Calculated properties

| Crystal | Symmetry | Case | Method | Result |
|---|---|---|---|---|
| anti-CdI2-type dititanium oxide(10-10) slab | - | 15.5 Å thin film | PBEsol | DOS near EF (about ±0.2 eV) 0.938 states/eV per atom |
| D022 vanadium trialuminide(100) slab | I4/mmm | 7.5 Å thin film | PBE | DOS near EF (about ±0.2 eV) 0.612 states/eV per atom; spin polarization P close to the Fermi level -11.82 %; largest local magnetic moment (spin contribution) 0.977 μ_B |